Simulation summary

r²SCAN+rVV10 run on AlSi2Se6 (I-42d) finished: shear modulus = 13 GPa, Young's modulus = 33 GPa
DFT-r2SCAN run on Sc2HfB4O (R-3m, #166) finished: shear modulus = 190 GPa, Young's modulus = 439 GPa
r²SCAN+U run on Mg2FeSbO6 (R3, #146) finished: shear modulus = 97 GPa, Young's modulus = 246 GPa
r²SCAN+rVV10 run on Ba5O4 (Immm) finished: shear modulus = 29 GPa, Young's modulus = 73 GPa